{"formula": "LaSc2LuO6", "sg": "R3", "xc": "PBEsol", "effective mass of electrons [m0]": 1.38}
{"formula": "ordered Sr0.5Ca0.5HfO3", "sg": "P4/mmm", "xc": "r2SCAN", "effective mass of electrons [m0]": 0.50}
{"formula": "NaBaZrBiO6", "sg": "F-43m", "case": "+1% biaxial strain parallel to (001)", "xc": "PBEsol", "remark": "doubtful", "effective mass of electrons [m0]": 0.33}
{"formula": "SbPbPO6", "sg": "P312", "case": "in the unit cell of SbPbAsO6", "xc": "mBJ", "effective mass of electrons [m0]": 0.47}
{"formula": "La2AlLuO6", "sg": "Pm", "case": "-0.8% biaxial strain in the (001) plane", "xc": "PBE", "effective mass of electrons [m0]": 0.53}
{"formula": "ordered Ge0.4Si0.6", "sg": "R-3m", "xc": "r2SCAN+SOC", "effective mass of electrons [m0]": 0.26}
{"formula": "Al5NP4", "sg": "Imm2", "xc": "PBE", "effective mass of electrons [m0]": 0.45}
{"formula": "TiSiO4", "sg": "Cmmm", "xc": "SCAN", "effective mass of electrons [m0]": 0.91}
{"formula": "CsNbO3 (cesium niobate)", "sg": "R3m", "xc": "PBEsol", "effective mass of electrons [m0]": 1.52}
{"formula": "ordered Ga0.6Al0.4As", "sg": "R3m", "xc": "PBEsol", "effective mass of electrons [m0]": 0.05}
{"formula": "Ag4ClI3", "sg": "P3m1", "xc": "PBE+D3", "effective mass of electrons [m0]": 0.24}
{"formula": "Mg5ZnSe6", "sg": "R3", "xc": "GLLB-SC", "effective mass of electrons [m0]": 0.23}
{"formula": "WMo2S6", "case": "atomically thin sheet, biaxial strain ε_∥ = +1.2%", "xc": "GFN1-xTB (tight binding)", "effective mass of electrons [m0]": 0.46}
{"formula": "ordered Sc0.25In0.5Ga0.25N", "sg": "P3m1", "xc": "PBE", "effective mass of electrons [m0]": 0.14}
{"formula": "Cs2LiVS4", "sg": "Fddd", "case": "uniaxial [010] strain of +2.4%", "xc": "PBEsol", "effective mass of electrons [m0]": 1.52}
{"formula": "CsLiTa2O6", "sg": "Amm2", "xc": "PBE", "effective mass of electrons [m0]": 0.61}
{"formula": "ZrPtS2Se2", "case": "atomically thin sheet, biaxial strain ε_∥ = +3.2%", "xc": "PBEsol", "remark": "doubtful: the k-points may have missed a band edge, or a crossing of bands", "effective mass of electrons [m0]": 0.44}
{"formula": "Na3VAs2Cl2", "sg": "Fmm2", "case": "external pressure of 0.5 GPa", "xc": "PBE", "effective mass of electrons [m0]": 0.77}
{"formula": "elpasolite Rb2KScF6", "xc": "r2SCAN", "effective mass of electrons [m0]": 0.53}
{"formula": "Janus SnSSe", "xc": "r2SCAN+D3(BJ)", "effective mass of electrons [m0]": 0.38}
{"formula": "KO4Cl", "sg": "I41/a", "xc": "PBE", "effective mass of electrons [m0]": 0.61}
{"formula": "orthorhombic tin selenide", "sg": "Pnma", "case": "-1.2% biaxial strain parallel to (100)", "xc": "rev-vdW-DF2", "remark": "doubtful", "effective mass of electrons [m0]": 0.19}
{"formula": "cubic perovskite calcium stannate", "xc": "PBE", "effective mass of electrons [m0]": 0.20}
{"formula": "PbMg2SeTe2", "sg": "Imm2", "case": "uniaxial [010] strain of +2%", "xc": "PBEsol", "remark": "doubtful", "effective mass of electrons [m0]": 0.32}
{"formula": "ordered WSe1.5Te0.5", "sg": "Pmm2", "xc": "optB88-vdW", "effective mass of electrons [m0]": 0.62}
{"formula": "CeOS", "sg": "F-43m", "xc": "LDA", "remark": "doubtful", "effective mass of electrons [m0]": 3.13}
{"formula": "B4SbAs2P", "sg": "P-42m", "xc": "LDA", "remark": "doubtful", "effective mass of electrons [m0]": 0.30}
{"formula": "ordered HfSn0.5Si0.5O4", "sg": "I-4m2", "case": "under biaxial strain of +3% in the (001) plane, other dimensions fixed", "xc": "LAK", "effective mass of electrons [m0]": 0.56}
{"formula": "Y3In2Al3N8", "sg": "Cm", "case": "-2.4% biaxial strain parallel to (001)", "xc": "PW91", "remark": "doubtful", "effective mass of electrons [m0]": 0.46}
{"formula": "Na2SnCl6 (sodium hexachlorostannate)", "sg": "Fm-3m", "xc": "r2SCAN", "effective mass of electrons [m0]": 0.45}
{"formula": "ordered Rb0.5Li0.5SrCl3", "sg": "P4/mmm", "case": "external pressure of 3 GPa", "xc": "PBE", "effective mass of electrons [m0]": 0.58}
{"formula": "ordered Sn0.375Ge0.625Se0.875Te0.125", "sg": "Pm", "case": "+5.4% shear, axes [100] and [010]", "xc": "rev-vdW-DF2", "remark": "doubtful", "effective mass of electrons [m0]": 0.18}